Simulation summary

The (01-11) surface plane of ordered In0.5Al1.5Te3 [P31] was studied in r²SCAN (remark: may be polar), where its surface energy equals 0.36 J/m2.
Ni4VZr [F-43m] was studied in r²SCAN, where its formation energy equals -0.30 eV/atom.